Calculated properties

r²SCAN+rVV10//rev-vdW-DF2 gives the reaction RhCp(CO)2* → Rh(CO)2* + (Cp)* on Rh(211) precovered with 7.9 O per nm² (slab cell with a surface area of 1.78 nm²) (remark: the same calculation in rev-vdW-DF2 missed its lab check on clean surfaces' barriers; the layer rearranges into a higher form than its reference, and a lower one may exist; an adsorbate's ring lies on the surface, and has nearly left its metal; the slab's lower magnetic state isn't used) an intrinsic activation energy of the surface step, from the adsorbed reactant of 0.69 eV.